Calculations on the band of the antisymmetric N-H stretch of NH2 bonded to Hf (one mode per cell) at the reacting site before the step N-Hf(NH2)(NMe2)2* + NH3 → N-Hf(NH2)2(NMe2)* + HNMe2 (earlier: Hf(NMe2)4 binds at N-H and loses NMe2 as HNMe2, then NH3 replaces the grafted group's NMe2 with NH2, releasing HNMe2) on β-Si3N4(0001) with 6.0 NH2/nm² and 6.0 NH/nm² (1.5 nm² surface cell) with rev-vdW-DF2 (remark: not checked against measurements) yield an IR band intensity per simulation cell (electric field along the surface normal) of 0.5 km/mol.